monoclinic sodium hexafluoroscandate, (001) surface plane, 12.2 Å thick layer by HSE06 → mean nearest-neighbour distance 2.080 Å, slab thickness between the outermost nuclei 11.96 Å, shortest interatomic distance 1.970 Å
Ti2ScKO6 (space group C2/c), (001) surface plane, 8.8 Å thick layer by HSE06 → mean nearest-neighbour distance 1.905 Å, slab thickness between the outermost nuclei 7.248 Å, shortest interatomic distance 1.751 Å